Computed values

According to r²SCAN, the Mössbauer signal from 119Sn nuclei in CoSn(PO<sub>4</sub>)<sub>2</sub> (P2<sub>1</sub>/m) has a Sn Mössbauer isomer shift with respect to CaSnO<sub>3</sub> or SnO<sub>2</sub> of -0.06 mm/s, a Mössbauer quadrupole splitting of tin of -0.75 mm/s, a principal component of the electric field gradient at the tin site of 8.23 ×10²¹ V/m² and an EFG asymmetry parameter η at the Sn site of 0.80. At the r²SCAN level, AgRuSbO<sub>6</sub> (C2/c) shows a ratio of bulk to shear moduli (K/G) of 2.51, a longitudinal wave velocity of 4.99 km/s, a sound velocity v<sub>T</sub> (shear mode) of 2.55 km/s, an average acoustic velocity of 2.85 km/s, a Debye characteristic temperature of 366 K and a κ<sub>ph</sub>,min of 1.0 W m-1 K-1. According to r²SCAN, MgHfZnSn (Pmmm) has a σ<sub>abs</sub>/V for a small spherical nanoparticle in water at λ = 400–700 nm of 13 μm²/μm³ and a σ<sub>abs</sub>/V for a small spherical nanoparticle in water at λ = 700–1350 nm of 6.6 μm²/μm³. At the r²SCAN level, Nb<sub>2</sub>CrSi<sub>2</sub> (P4/mbm) shows an average QTAIM charge of Nb of 0.86 e, an average QTAIM charge of Cr of 0.50 e and an average QTAIM charge of Si of -1.11 e. At the r2SCAN+U level, Ba<sub>3</sub>ZnFe<sub>2</sub>O<sub>9</sub> (P-3m1) shows a σ<sub>abs</sub>/V for a small spherical nanoparticle in water at λ = 400–700 nm of 18 μm²/μm³ and a σ<sub>abs</sub>/V for a small spherical nanoparticle in water at λ = 700–1350 nm of 16 μm²/μm³. At the r²SCAN level, ordered TiTa<sub>0.5</sub>Nb<sub>0.5</sub>C<sub>2</sub> (P2/m) shows a shear modulus of 217 GPa, a tensile modulus of 521 GPa, a Poisson's ratio (μ) of 0.20, a D<sub>calc</sub> of 8.12 g cm⁻³, a bulk modulus −V(∂P/∂V) of 292 GPa and a universal elastic anisotropy (A<sub>U</sub>) of 0.04. At the r2SCAN+rVV10 level, C<sub>21</sub>H<sub>14</sub>IN (P-1) shows a principal component of the electric field gradient at the nitrogen site of -7.76 ×10²¹ V/m², an EFG asymmetry parameter η at the N site of 0.12, a magnitude of the N quadrupole coupling constant of 3.83 MHz, a highest zero-field quadrupole resonance frequency of the N nuclei of 2.99 MHz, a principal component of the electric field gradient at the iodine site of 108 ×10²¹ V/m² and an EFG asymmetry parameter η at the I site of 0.10. According to r²SCAN, ZnGe<sub>14</sub>Si<sub>17</sub> (Pm) has a ρλ product along the least favorable axis of 875 ×10⁻¹⁶ Ω m². At the r²SCAN level, HfNi12Zn3 (P4/mmm) shows a DOS(E<sub>F</sub>) of 0.63 per eV per atom. According to r²SCAN, MgCu<sub>3</sub>Ga<sub>3</sub> (R-3) has an electron occupation of the 3d subshell per copper atom of 9.7, an occupied Cu 3d band center relative to the Fermi level of -3.57 eV, an electron occupation of the 4s subshell per gallium atom of 1.2, an occupied Ga 4s band center relative to the Fermi level of -6.83 eV, an electron occupation of the 4p subshell per gallium atom of 2.6 and an occupied Ga 4p band center relative to the Fermi level of -3.49 eV. According to r2SCAN+rVV10, CsPd<sub>2</sub>Cl<sub>8</sub> (P2/m) has a σ<sub>abs</sub>/V for a small spherical nanoparticle in water at λ = 400–700 nm of 34 μm²/μm³ and a σ<sub>abs</sub>/V for a small spherical nanoparticle in water at λ = 700–1350 nm of 9.3 μm²/μm³. At the r²SCAN level, La<sub>2</sub>Mg<sub>3</sub>Ag<sub>4</sub> (Cmce) shows an unscreened plasma energy of the conduction electrons of 2.80 eV, a minimum unscreened plasma energy over polarizations of 2.60 eV, a first (lowest) plasmon energy of 10.12 eV, a plasmonic figure of merit −ε′/ε″ at 633 nm of 0.90, a solar-weighted absorptance of an optically thick sample of 32 % and a luminous transmittance T<sub>lum</sub> for a 10 nm thin film of 33 %. At the r2SCAN+U level, CsCrUO<sub>6</sub> (P2<sub>1</sub>/c) shows a net magnetic moment μ of 0.00 μB per atom. According to r²SCAN, Y<sub>2</sub>Cu<sub>2</sub>Sn (Cmmm) has a plasma energy of 4.17 eV, a √⟨v_F²⟩ of 4.38 ×10⁵ m/s, an interconnect figure of merit ρλ of 14.2 ×10⁻¹⁶ Ω m², a plasma frequency along the direction where it is lowest of 3.16 eV, a maximum plasma energy ħω_p of 5.66 eV and a best-axis ρλ of 9.00 ×10⁻¹⁶ Ω m². At the r²SCAN level, the Mössbauer signal from 99Ru nuclei in Zr<sub>4</sub>RuZn<sub>3</sub> (P4/mmm) shows a Ru isomer shift relative to Ru metal of 0.02 mm/s, a Ru Mössbauer quadrupole coupling constant e²qQ of -0.21 mm/s, a principal component of the electric field gradient at the ruthenium site of -2.71 ×10²¹ V/m² and an EFG asymmetry parameter η at the Ru site of 0.00. At the r²SCAN level, Ti<sub>2</sub>VAl (P4/mmm) shows a volume of 15.9 Å³/atom. According to r2SCAN+rVV10 shifted to the HSE06 gap, C<sub>9</sub>H<sub>21</sub>AuBr<sub>5</sub>P (Cc) has a computed onset–gap separation (E<sub>onset</sub> − E<sub>gap</sub>) of 0.02 eV, an optical absorption edge at 10 μm⁻¹ (direct transitions only) of 3.29 eV, an α<sub>dir</sub>(589 nm) of 0.00 per μm and a η<sub>max</sub> of an ideal 0.5 μm thick solar cell (direct transitions only) of 7.7 %. At the r2SCAN+rVV10 level, C16H14N4O4 (P21/c) shows a Bader volume averaged over C sites of 9.2 Å³, a Bader volume averaged over H sites of 5.3 Å³, a Bader volume averaged over O sites of 17.7 Å³ and a Bader volume averaged over N sites of 17.7 Å³. According to r²SCAN, CaLaMgIn (F-43m) has an electron occupation of the 5d subshell per lanthanum atom of 2.7, an occupied La 5d band center relative to the Fermi level of -1.61 eV, an electron occupation of the 4f subshell per lanthanum atom of 0.1, an occupied La 4f band center relative to the Fermi level of -0.82 eV, an electron occupation of the 5s subshell per indium atom of 1.4 and an occupied In 5s band center relative to the Fermi level of -5.46 eV. According to r²SCAN, MnCr<sub>2</sub>Te<sub>4</sub> (Fdd2) has a magnetisation μ<sub>0M</sub> of 0.72 T and a spin polarization of the density of states at the Fermi level of 98 %. At the r2SCAN+rVV10 level, Rb<sub>3</sub>Ac<sub>2</sub>BiS<sub>6</sub> (C2/m) shows a m*<sub>DOS</sub> (electrons) of 1.7 m_0, an effective density of states for electrons at T = 300 K of 5.7e+19 cm⁻³, an energy of the next conduction band above the lowest one of 0.22 eV, a m<sub>h</sub>* of 3.6 m_0, a hole density-of-states effective mass of 9.8 m_0 and a valence-band effective DOS at 300 K of 7.6e+20 cm⁻³. According to r2SCAN+U+rVV10, Ti2I3Cl3 (Pm) has an effective mass of electrons of 8.00 m_0. According to r2SCAN+rVV10, Bi<sub>2</sub>Sn<sub>5</sub>S<sub>8</sub> (P-3m1) has an ε<sub>2</sub> at 0.5 eV excluding the intraband (Drude) term of 5.7, an ε<sub>2</sub> at 0.75 eV excluding the intraband (Drude) term of 8.5, an ε<sub>2</sub> at 1 eV excluding the intraband (Drude) term of 10, an ε<sub>2</sub> at 1.25 eV excluding the intraband (Drude) term of 12, an ε<sub>2</sub> at 1.5 eV excluding the intraband (Drude) term of 15 and an ε<sub>2</sub> at 2 eV excluding the intraband (Drude) term of 21. According to r²SCAN, WIrZn (P4/nmm) has an intensity reflection coefficient at 450 nm of 56 %, an intensity reflection coefficient at 550 nm of 58 %, an intensity reflection coefficient at 633 nm of 55 % and an intensity reflection coefficient at 650 nm of 55 %. At the r2SCAN+rVV10 level, Sn<sub>4</sub>AsTe<sub>2</sub>Se (P2/m) shows a Bader volume averaged over Sn sites of 24.0 Å³, a Bader volume averaged over As sites of 27.9 Å³, a Bader volume averaged over Te sites of 35.5 Å³ and a Bader volume averaged over Se sites of 29.2 Å³. At the r2SCAN+rVV10 level, FrMgSbTe<sub>3</sub> (P2<sub>1</sub>/m) shows a computed band gap of 1.25 eV. According to r2SCAN+rVV10, NaInAs (C2/m) has an energy above the hull (EAH) of 0.0 meV atom⁻¹, a cohesive energy of the solid of 2.75 eV per atom and a D<sub>calc</sub> of 4.45 g cm⁻³. At the r2SCAN+rVV10 level, C16H16O2 (P21/c) shows a NN C–H separation of 1.08 angstrom, a NN C–O separation of 1.24 angstrom and a shortest C–C bond length of 1.36 angstrom. At the r²SCAN level, CaPt<sub>2</sub>Si<sub>2</sub> (P4/nmm) shows a ρλ product along the least favorable axis of 71.4 ×10⁻¹⁶ Ω m². According to r²SCAN, Sc<sub>4</sub>Ni<sub>2</sub>Ru (R-3m) has an average QTAIM charge of Sc of 1.41 e, an average QTAIM charge of Ni of -1.92 e and an average QTAIM charge of Ru of -1.81 e. According to r2SCAN+rVV10, terlinguaite (Hg<sub>2</sub>OCl) has an energy above the hull (EAH) of 52 meV atom⁻¹, a cohesive energy of the solid of 1.96 eV per atom, a D<sub>calc</sub> of 8.48 g cm⁻³ and a formation energy E<sub>f</sub> calculated with spin–orbit coupling (SOC) of -0.547 eV per atom. In experiments on it, the density is 9.31 g/cm³ (terlinguaite, X-ray). According to r²SCAN, Y<sub>3</sub>Au<sub>3</sub>Zn<sub>8</sub> (C2/m) has an electron occupation of the 4d subshell per yttrium atom of 2.6, an occupied Y 4d band center relative to the Fermi level of -2.37 eV, an electron occupation of the 5d subshell per gold atom of 9.7, an occupied Au 5d band center relative to the Fermi level of -5.13 eV, an electron occupation of the 3d subshell per zinc atom of 10 and an occupied Zn 3d band center relative to the Fermi level of -7.54 eV.